First-principles data

TmHS (#187) by HSE06 hybrid DFT (remark: 4f levels left out) → calculated min. direct gap 3.07 eV, calculated band gap including spin-orbit coupling 2.40 eV
GeIrSe (#14) by r2SCAN+rVV10 → ρ<sub>calc</sub> 10.61 g/cm^3, formation energy ΔE<sub>cp</sub> relative to the most competing phases -48 meV/atom, cohesive energy (E<sub>coh</sub>) 5.29 eV per atom
GaSiPSe (#160) by HSE06 hybrid DFT → calculated min. direct gap 2.55 eV
2H-BaCoO3 (P63/mmc) by r2SCAN meta-GGA → ρ<sub>calc</sub> 6.22 g/cm^3, formation energy ΔE<sub>cp</sub> relative to the most competing phases -61 meV/atom, cohesive energy (E<sub>coh</sub>) 5.11 eV per atom [experiment: density = 6.1 g/cm³ (BaNiO3 type)]
Cs<sub>2</sub>SrSiSe<sub>4</sub> (#14) by r2SCAN meta-GGA → bulk modulus K 19 GPa
Tb<sub>5</sub>Fe<sub>12</sub>Sb<sub>7</sub> (#123) by r2SCAN meta-GGA → formation energy -0.5 eV per atom
GeTe<sub>2</sub> (germanium ditelluride) (#122), (213) face by r2SCAN meta-GGA → E<sub>surf</sub> 0.3 J m⁻²
Hf(TeO3)2 (P21/c) by r2SCAN meta-GGA → ε<sub>∞</sub> (r2SCAN) 3.55
LaCrO3 (Pnma), temperature: 600 by Boltzmann equation in the hybrid HSE06 (remark: without scattering by spins) → average κ<sub>L</sub> at 600 K (HSE06, BTE) 3.47 W/m-K, smallest principal value of the HSE06 BTE lattice thermal conductivity tensor at 600 K 3.17 W/m-K, κ<sub>ph</sub> anisotropy ratio (max/min, 600 K, HSE06-BTE) 1.17
Na<sub>5</sub>VS<sub>4</sub> (#11) by HSE06 hybrid DFT → calculated min. direct gap 2.85 eV, ρ<sub>calc</sub> 2.16 g/cm^3, formation energy ΔE<sub>cp</sub> relative to the most competing phases 28 meV/atom
CaTa2O6 (P42/mnm), (100) surface by r2SCAN meta-GGA → VBM depth below vacuum 7.8 eV
Zr<sub>5</sub>Ga<sub>3</sub> (#193) by r2SCAN meta-GGA → ρ<sub>calc</sub> 6.76 g/cm^3, formation energy ΔE<sub>cp</sub> relative to the most competing phases 4 meV/atom, cohesive energy (E<sub>coh</sub>) 5.20 eV per atom, electronic density of states at the Fermi level N(E<sub>F</sub>) 0.63 per eV per atom
fcc copper by r2SCAN meta-GGA → degree of cancellation of the positive thermal expansivity contribution by negative-γ phonon modes at room temperature (r2SCAN meta-GGA) 0.00 %, mean linear thermal expansion coefficient at room temperature within the full quasi-harmonic approximation (r2SCAN) 16.1 ×10⁻⁶ K⁻¹ [experiment: linear thermal expansion coefficient = 16.8 10⁻⁶/K (hard drawn)]
Be<sub>15</sub>CrO<sub>16</sub> (#115) by r2SCAN+U (remark: without LO-TO splitting) → highest-frequency Γ mode without LO–TO splitting 1097 cm⁻¹
NaCuAl<sub>2</sub>Te<sub>4</sub> (#82) by a fit to the RPA's screening (on r2SCAN's bands) → range-separation parameter 1.12 Å⁻¹
SrLu<sub>3</sub>GaSiO<sub>9</sub> (#14) by HSE06 hybrid DFT → calculated min. direct gap 5.58 eV
GdYH<sub>2</sub>O<sub>2</sub> (#115) by r2SCAN meta-GGA → G-modulus 77 GPa, Young's modulus of elasticity 193 GPa
V<sub>7</sub>O<sub>12</sub> (#148) by r2SCAN meta-GGA → magnetic moment per atom 0.6 μB per atom
TmTa<sub>5</sub>B<sub>12</sub> (#71) by r2SCAN meta-GGA (remark: 4f moments left out) → magnetic moment per atom 0.0 μB per atom
NiRhIn2 intermetallic (Fm-3m) by DFT (PBEsol) → bulk modulus K 156 GPa
GaPa<sub>3</sub>N<sub>6</sub> (#36) by r2SCANh → electronic part of the relative permittivity (ε<sub>el</sub>) 8.48, lowest optical phonon frequency ω<sub>opt</sub>(Γ) 72 cm⁻¹, top of the phonon spectrum at Γ with the LO–TO correction applied 738 cm⁻¹
1T-germanium disulfide (#164) by vdW-DF-cx → formation energy -0.3 eV per atom [experiment: GeS2 (phase not stated): formation enthalpy = -125.4 kJ/mol (298 K)]
TmY<sub>7</sub>Ac<sub>8</sub>O<sub>24</sub> (#2) by r2SCAN meta-GGA → lowest optical phonon frequency ω<sub>opt</sub>(Γ) 36 cm⁻¹, average frequency of the IR-active modes 115 cm⁻¹
trirutile Ta<sub>2</sub>VO<sub>6</sub> by HSEsol (remark: without LO-TO splitting) → highest-frequency Γ mode without LO–TO splitting 880 cm⁻¹
CaB<sub>6</sub> (calcium hexaboride) (#221) by r2SCAN with spin-orbit coupling → signed inversion gap at the r2SCAN level (positive if normal, negative if inverted) -0.07 eV
LN-type zinc metatitanate by r2SCANh → electronic part of the relative permittivity (ε<sub>el</sub>) 5.13, lowest optical phonon frequency ω<sub>opt</sub>(Γ) 130 cm⁻¹, top of the phonon spectrum at Γ with the LO–TO correction applied 810 cm⁻¹
KSc<sub>2</sub>InS<sub>4</sub> (#10) by r2SCAN meta-GGA → ρ<sub>calc</sub> 3.38 g/cm^3, formation energy ΔE<sub>cp</sub> relative to the most competing phases 33 meV/atom, cohesive energy (E<sub>coh</sub>) 4.66 eV per atom
V<sub>2</sub>CH (#166) by r2SCAN meta-GGA → magnetic moment per atom 0.0 μB per atom
CsKAg<sub>3</sub>YTe<sub>4</sub> (#62), temperature: 300 by Boltzmann equation in PET-MAD, on a structure that the potential relaxed and DFT didn't → avg. phonon linewidth/frequency (300 K, BTE, ML potential) 12.80 %
CdTe3 (Im-3m) by r2SCAN+rVV10 → unscreened plasma frequency along a 7.90 eV, ω<sub>p</sub> (E ∥ b) 7.90 eV, plasma frequency along the c axis 7.90 eV, largest principal value of the plasma frequency tensor 7.90 eV
NaLi<sub>2</sub>In<sub>3</sub>Se<sub>3</sub>S<sub>3</sub> (#157) by r2SCAN+rVV10 → ρ<sub>calc</sub> 4.73 g/cm^3, formation energy ΔE<sub>cp</sub> relative to the most competing phases 52 meV/atom, cohesive energy (E<sub>coh</sub>) 3.49 eV per atom
CsGaSnS4 (P2/c) by r2SCAN+rVV10 → ρ<sub>calc</sub> 3.54 g/cm^3, formation energy ΔE<sub>cp</sub> relative to the most competing phases 52 meV/atom, cohesive energy (E<sub>coh</sub>) 3.70 eV per atom [experiment: CsGaSnS4 (β, cubic, Pa-3): density = 3.747 g/cm³ (X-ray)]